Calculated properties

| Crystal | Case | Theory | Remark | Effective coordination number of Sn | Largest deviation of Sn from its ideal lattice site [Å] | Largest deviation of O from its ideal lattice site [Å] |
|---|---|---|---|---|---|---|
| (100)-oriented TiO₂/SnO₂ superlattice in the rutile structure | periodic 7/1 stack of cation planes, vanishing stress tensor, sp. gr. P2/m | r²SCAN+rVV10 | not checked against measurements; the rutile cell can't hold a distortion that may lower it | 6 | 0.00 | 0.11 |
| Ruddlesden-Popper Sr5Sn4O13 | stress-free, space group Cmc21 | r²SCAN+rVV10 | not checked against measurements | 6 | 0.08 | 0.40 |